Calculated properties

At the HSE06 level, Heusler FeCo<sub>2</sub>Ga (+1.5% axial strain in the [111] direction) shows a minimum optical phonon frequency ω<sub>min</sub> at the Γ point (imaginary modes negative) of 188.2 cm^-1.